{"formula": "MoHfN2", "sg": "#187", "xc": "DFT (PBEsol)", "V/N [Å^3/atom]": 10.7}
{"formula": "BiNbO4", "sg": "Cmmm", "xc": "PET-OMAD-S (machine-learned potential)", "lowest q = 0 optical phonon frequency ν_opt (minus sign if imaginary) [1/cm]": -148.0}